Q: What does r²SCAN give for the Cl_Mo + N_i defect complex in Mo [Im-3m, No. 229] (108-site supercell, 2.78 Å apart, sharing no host neighbours, N beside 5 Mo)?
A: The change in relaxation volume upon pair formation is 0.8 Å^3, the largest displacement among the host lattice atoms is 0.35 angstrom, the Cl Bader charge is -0.77 e, the nearest Cl–Mo separation is 2.44 angstrom, the offset Δr(Cl) from the lattice site is 0.48 angstrom and the N Bader charge is -1.44 e.